Computed values

1. Ru₃Rh₃Ge₈ (C2, No. 5): r2SCAN meta-GGA formation energy -0.39 eV/atom
2. PdSBr₂ (P1̄, No. 2): HSE06+D3 formation energy -0.30 eV/atom